V2Pt3Zn (P4/mmm) by PET-OMat-S (machine-learned potential) => energy of formation -0.6 eV per atom
SrRhGa$_3$ (I4mm, tetragonal) by HSE06 (remark: doubtful: it includes the strain energy of another functional's geometry) => energy of formation -0.6 eV per atom
V2OH4 (C2/m) by r2SCAN+rVV10 => energy of formation -0.6 eV per atom
Ba$_2$CaB$_2$Se$_5$S (P1, triclinic) by PBEsol => energy of formation -1.2 eV per atom
Sr$_4$Pd$_8$BiSb$_3$ (Fmm2, orthorhombic) by PBEsol => energy of formation -0.7 eV per atom
BaSrRu2O6 (I-42m) by HSE06 (remark: doubtful: it includes the strain energy of another functional's geometry) => energy of formation -1.8 eV per atom
Au2ZnAgPd4In4 (Cm) by PBEsol => energy of formation -0.3 eV per atom
ZrPtSSe$_3$ (Pm, monoclinic) by r2SCAN+D3(BJ) => energy of formation -1.0 eV per atom